First-principles data

- gas-phase reaction AlH2(OtBu) → AlH(OtBu) + H: a collision-limit estimate on ωB97M-V//PBE0-D3(BJ) (remark: not checked against measurements) log₁₀ of the upper-bound high-pressure-limit rate coefficient in s⁻¹ at 200 °C -22.9, log₁₀ of the upper-bound high-pressure-limit rate coefficient in s⁻¹ at 300 °C -15.9, log₁₀ of the upper-bound high-pressure-limit rate coefficient in s⁻¹ at 400 °C -11.1
- fluorinated m-ZrO2(-111) with 18.0 F/nm², reaction ZrH* + 3 F* → Zr vacancy + ZrHF3(g) at a top Zr atom (originally bonded to already come out onto the surface, 6.4 Å from its site, and has 6 F), for a reconstructed variant of the surface, lateral cell area 1.33 nm²: HSE06-D3(BJ)//r²SCAN+rVV10 (remark: not checked against measurements; includes a rearrangement of the surface; the surface has many rebuilt forms, and lower ones may exist; the surface is metastable, as it has a lower form) energy to desorb the etch product 2.47 eV
- amorphous oxide of Ga and Zn in the atomic ratio 1:2, O atom (bonded to 2 Ga and 1 Zn at 1.80 to 2.30 Å), defect-free, melt-quenched sample 1: HSE06 on r²SCAN geometries (remark: such values missed their lab check; a learned potential made the glass) ¹⁷O quadrupolar coupling constant C_Q -4.78 MHz
- ZrO2:Ti (Pca2₁, Ti on 12.5% of cation sites), biaxially strained (-2%) (001) film, one Zr28Ti4O64 special quasi-random supercell, monodomain state, direction 1 the long axis and direction 3 the polar axis, with P measured from fluorite: DFT (LDA) (remark: not checked against measurements) second-order elastic constant C11 454 GPa, second-order elastic constant C22 395 GPa, second-order elastic constant C33 405 GPa, second-order elastic constant C23 151 GPa, second-order elastic constant C13 145 GPa, second-order elastic constant C12 207 GPa
- (101)-oriented alpha-cristobalite SiO2 with 4.9 Q3 Si-OH surface sites per nm², band of the Si-O stretch of OH bonded to Si (mixed with the bend of OH bonded to Si; motion of the slab's own bonds; 3 modes per cell) at the reacting site before the step O-H* + SiMe2(NMe2)2 → O-SiMe2(NMe2)* + HNMe2, 1.6 nm² per periodic cell: r²SCAN+rVV10 (remark: such values missed their lab check in r2SCAN+rVV10) intensity-weighted mean harmonic frequency 906 1/cm, vibrational wavenumber in the harmonic approximation with hydrogen exchanged for deuterium 904 1/cm
- diamond cubic silicon, interstitial Zr atom (Zr_i), charge +1, spin 3/2, about Td symmetry, nucleus: Si with 4 Si at 2.34 to 2.47 Å and 1 Zr at 2.81 Å, 2.81 Å from the atom with the most spin, mean of 6 alike: r²SCAN on HSE06 geometries site spin magnetisation (Voronoi-cell integration) 0.150 electrons
- Si–N bond scission by N(CH3)4⁺/OH⁻ in water for the Si(NHSiH3)3-NH2 cluster model of silicon nitride, 3 more waters included explicitly, 1 mol dm⁻³ etchant with its components already associated, proceeds associatively: ωB97M-V/SMD//B3LYP-D4 (remark: this method missed its lab check; ωB97M-V's Si-N barriers are far below those from measured etch rates) gas-phase electronic contribution to the activation free energy at 25 °C -47.9 kJ/mol, continuum solvation contribution to ΔG‡ at 25 °C 22.5 kJ/mol, ΔZPE term of the free-energy barrier ΔG‡ at 25 °C 12.9 kJ/mol, thermal contribution to the activation enthalpy (excluding zero-point energy) at 25 °C -3.1 kJ/mol, entropy term (-TΔS) of the free energy barrier at 25 °C 64.9 kJ/mol
- isolated neutral Cr–Os atom pair, lowest-energy state found, classical scattering from the repulsive branch, Os incident on Cr at rest, as a function of laboratory energy: scalar-relativistic r²SCAN (remark: not checked against measurements) nuclear stopping cross-section εn at an incident energy of 466 eV 613 eV Å², nuclear stopping cross-section εn at an incident energy of 1398 eV 1230 eV Å², nuclear stopping cross-section εn at an incident energy of 4659 eV 2410 eV Å², nuclear stopping cross-section εn at an incident energy of 13976 eV 3970 eV Å²
- ionizing electron–HfF3(OH) collision producing HfF3 + OH⁺ + 2e in the gas phase: CCSD(T)//ωB97X-D3(BJ) (remark: not checked against measurements) thermochemical onset at 0 K 18.74 eV
- amorphous oxide of Ga and Zn in the atomic ratio 5:1, O atom (bonded to 3 Ga; 2.61 Å from the defect) at an O vacancy holding one H (charge -1; as H on metal; the missing O was bonded to 2 Ga and 1 Zn; nearest metals Ga at 1.2 Å, Ga at 1.8 Å, Zn at 2.5 Å, Ga at 3.3 Å and Ga at 3.3 Å): HSE06 on r²SCAN geometries (remark: such values missed their lab check; a learned potential made the glass; metals trap two of the electrons, and in HSE06 such forms are almost never as stable as charge +1) ¹⁷O quadrupolar coupling constant C_Q 5.26 MHz
- Sc(Me-amd)Cp2 adsorbed on Al/Sc-terminated Al3Sc(111), Me-amd: N,N'-dimethylacetamidinate: detailed balance with unit sticking on rev-vdW-DF2 (remark: this method missed its lab check on binding energies) log10(k_des/s⁻¹) at 200 °C 6.7, log10(k_des/s⁻¹) at 300 °C 8.8, log10(k_des/s⁻¹) at 400 °C 10.3
- clean (110) facet of W, tricarbonyl(cycloheptatriene)molybdenum adsorbed on a full inhibitor layer of trimethoxy(propyl)silane (bound by Si(nPr)(OMe)3 → SiC5H13O2* + CH2O* + ½ H2; 2.0 per nm²), less one molecule per cell,, surface cell area 1.48 nm², p = 10 Pa: transition-state theory on r²SCAN+rVV10 (remark: not checked against measurements; the adsorbed molecule has taken so much charge that it has all but reacted; the reference layer relaxed to a lower form; with estimated vibrations) log10(equilibrium coverage) of the molecularly adsorbed species at 250 °C, as a fraction of sites and with reactions neglected 0.0
- gaseous HfCp2Br2, name: dibromobis(cyclopentadienyl)hafnium: ωB97M-V without VV10//ωB97X-D3(BJ) net dipole moment 4.97 D
- amorphous InGaZnO_x (In/Ga/Zn molar ratio 4/2/3), O atom (bonded to 1 In, 1 Ga and 2 Zn at 1.84 to 2.49 Å), defect-free, melt-quenched sample 1: LAK on r²SCAN geometries (remark: such values missed their lab check; a learned potential made the glass; the sign means little, as η is near 1) ¹⁷O quadrupolar coupling constant C_Q 2.59 MHz
- Al(C2H5)2* + TaBr5* → Al(C2H5)2Br* + TaBr4* on Al3Ta(110) (Al termination): rev-vdW-DF2 (remark: this method puts whole depositions too far uphill) ΔEr (each adsorbed species calculated separately) -1.60 eV
- amorphous InGaZnO_x (In/Ga/Zn molar ratio 1/3/2), O atom (bonded to 2 Ga and 2 Zn; 2.98 Å from the defect) at an O vacancy holding one H (charge -1; as H on metal; the missing O was bonded to 1 In and 3 Ga; nearest metals Ga at 1.8 Å, Ga at 2.2 Å, In at 2.2 Å, Ga at 2.4 Å and Ga at 3.0 Å): DFT (r2SCAN) (remark: such values missed their lab check; a learned potential made the glass; metals trap two of the electrons, and in HSE06 such forms are almost never as stable as charge +1; includes a lasting rearrangement of the glass) ¹⁷O quadrupolar coupling constant C_Q 3.86 MHz, quadrupole asymmetry parameter η 0.23